Simulation summary

Within r2SCAN+rVV10 with HSE06 band edges, Co2AlSi2(11-20) on top of hexagonal MoS2(0001) (remark: this method failed a lab check: a barrier's change between two metals on one substrate) is found to have a φBn of 0.515 eV and a φBp of 0.931 eV.